Computed values

At the r²SCAN level, monoclinic N₂NbO₂Ta in C2/m shows a hole effective mass along b of 1.4 m_0, a hole effective mass at 13 degrees from the crystallographic c direction of 2.5 m_0 and a hole effective mass at 13° from the normal to the bc plane of 5.1 m_0.
At the r²SCAN+rVV10 shifted to the HSE06 gap level, ReTe2Cl12 in P-1 shows a n(0) of 2.11, an optical permittivity ε_opt of 4.45, a RI at 589 nm of 2.23, an optical birefringence (λ → ∞) of 0.104, a Δn at 589 nm of 0.148 and a direct absorption onset at α = 1 μm⁻¹ of 2.64 eV.
At the r²SCAN level, cubic CuIn₁₂La₄ in Im-3m shows a spectral reflectance R(λ) at 450 nm of 64 %, a spectral reflectance R(λ) at 550 nm of 71 %, a spectral reflectance R(λ) at 633 nm of 74 % and a spectral reflectance R(λ) at 650 nm of 73 %.
At the r²SCAN+rVV10 level, defect chalcopyrite Al₂CdTe₄ shows an incompressibility of 33 GPa.
At the r²SCAN+U+rVV10 level, monoclinic Cl₇Fe₂Tl₂ in Cm shows a single-crystal elastic constant C11 of 15.7 GPa, a single-crystal elastic constant C12 of 4.3 GPa, a single-crystal elastic constant C13 of 10.2 GPa, a single-crystal elastic constant C22 of 13.1 GPa, a single-crystal elastic constant C23 of 9.0 GPa and a single-crystal elastic constant C33 of 19.4 GPa.
According to r²SCAN, orthorhombic Hf₅ScZr₂ in Fmm2 has a density of electronic states at ε_F of 0.63 per eV per atom.
At the r²SCAN level, monoclinic NiSn₃Y₃ in C2/m shows a Drude plasma energy ħΩ_p of 2.32 eV, a root-mean-square Fermi velocity of 3.21 ×10⁵ m/s, an electrical resistivity times electron MFP of 31.0 ×10⁻¹⁶ Ω m², a minimum plasma frequency of 2.06 eV, an ω_p,max of 2.55 eV and a ρ × λ (best axis) of 25.1 ×10⁻¹⁶ Ω m².
According to r²SCAN, tetragonal InIr₂Mg₂ in P4/mbm has an ε′(633 nm) of 10 and an ε_2 at 633 nm of 26.
According to r²SCAN, tetragonal Bi₃GePd₁₂ in P4/mmm has a density of electronic states at ε_F of 0.69 per eV per atom.
At the r²SCAN level, the 193Ir Mössbauer spectrum of La2RuIr3Ga4 in P-4m2 shows a mean isomer shift δ with respect to metallic iridium of 0.77 mm/s.
At the r²SCAN level, rhombohedral Fe₉HfW₂ in R-3m shows a saturation magnetisation μ_0M_s of 1.53 T and a spin polarization at E_F of 15 %.
At the r²SCAN level, monoclinic C₄NbSc₂Ta in P2/m shows an ε′(633 nm) of 3.5 and an ε_2 at 633 nm of 16.
According to r²SCAN, MoMnSb in F-43m has an ε″ (interband, 0.5 eV) of 1.4, an ε″ (interband, 0.75 eV) of 30, an ε″ (interband, 1 eV) of 71, an ε″ (interband, 1.25 eV) of 44, an ε″ (interband, 1.5 eV) of 29 and an ε″ (interband, 2 eV) of 20.
According to r²SCAN, tetragonal InMg₁₄Sc in P4/mmm has a density of electronic states at ε_F of 0.57 per eV per atom.
At the r²SCAN level, trigonal BiHfO₆Sb in P-31c shows a Pugh ratio (K/G) of 2.19, a longitudinal speed of sound of 5.36 km s⁻¹, a transverse sound velocity of 2.86 km s⁻¹, an average sound velocity of 3.19 km s⁻¹, a Debye temperature θ_D of 396 K and a minimum lattice thermal conductivity of 1.1 W m⁻¹ K⁻¹.
At the r²SCAN level, orthorhombic silicon(IV) sulfide in I2₁2₁2₁ shows a Si 3p orbital occupancy per atom of 2.2, a S 3p orbital occupancy per atom of 4.6 and a band center ε_3p − E_VBM of occupied S states of -2.58 eV.